First-principles data

YTl2BiSe3S (#6) by DFT (r2SCAN) => ΔE_f -1.08 eV atom⁻¹
ZrZnGa2 (#123) by DFT (r2SCAN) => ΔE_f -0.53 eV atom⁻¹
BaMg2S3 (#71) by MS1 => ΔE_f -1.79 eV atom⁻¹
Pd3AuSn2 (P-3m1) by hybrid DFT (HSE06) => ΔE_f -0.57 eV atom⁻¹
WCo4Al3 (#139) by WC (remark: doubtful: it includes the strain energy of another functional's geometry) => ΔE_f -0.43 eV atom⁻¹
Sn3TeS3Se2 (#8) by r2SCAN+D3(BJ) => ΔE_f -0.43 eV atom⁻¹
MgSrCu2 (#194) by PET-OMat-S (machine-learned potential) => ΔE_f -0.09 eV atom⁻¹
BaS3 (#41) by PBEsol+D3(BJ) => ΔE_f -1.26 eV atom⁻¹
α-Rb2Te (Pnma) by DFT (PBEsol) => ΔE_f -0.98 eV atom⁻¹
SrCaB4C4 (I422) by PET-MAD-S 1.6 (machine-learned potential) => ΔE_f -0.45 eV atom⁻¹
Sc3N2 (#166) by SevenNet-0 (machine-learned potential) => ΔE_f -1.60 eV atom⁻¹
AgCu2Cl4 (#82) by MS2 (remark: doubtful: it includes the strain energy of another functional's geometry) => ΔE_f -0.42 eV atom⁻¹